Simulation summary

r²SCAN gives orthorhombic Sc2GaAlAs4 in Amm2, #38 a directional harmonic mean hole mass ⟨1/mh*⟩⁻¹ of 0.824 mₑ and a frequency of the highest optical mode at Γ in the computed cell of 331.9 1/cm. mTASK predicts that CaAl2Te4 in I422 has a directional harmonic mean hole mass ⟨1/mh*⟩⁻¹ of 0.340 mₑ. mTASK gives monoclinic Al5AsP3Sb in Cm, #8 a directional harmonic mean hole mass ⟨1/mh*⟩⁻¹ of 0.351 mₑ. GGA-PBEsol predicts that trigonal Sr3Zr2PbO9 in P-3m1, #164 has a directional harmonic mean hole mass ⟨1/mh*⟩⁻¹ of 1.218 mₑ. MS-PBEl predicts that monoclinic MnRhCl6 in C2, #5 (remark: doubtful) has a directional harmonic mean hole mass ⟨1/mh*⟩⁻¹ of 3.177 mₑ. GGA-PBEsol predicts that orthorhombic Ba3SrPBr5 in Imm2, #44 (remark: doubtful) has a directional harmonic mean hole mass ⟨1/mh*⟩⁻¹ of 4.622 mₑ. LDA predicts that orthorhombic Cs4H2FBr in Pmmm, #47 (remark: doubtful) has a directional harmonic mean hole mass ⟨1/mh*⟩⁻¹ of 0.654 mₑ. r²SCAN gives trigonal LaAgS2O8 in P-3m1, #164 (remark: doubtful) a directional harmonic mean hole mass ⟨1/mh*⟩⁻¹ of 4.561 mₑ.